When Mo1 Zr2 in Cmcm, no. 63 is calculated with DFT (r2SCAN), the NN Zr–Mo separation is 2.72 Å. When Cl6 Mn1 Rb1 Ru1 in P312, no. 149 is calculated with r2SCAN+U+rVV10, the heat of formation is -1.4 eV atom⁻¹.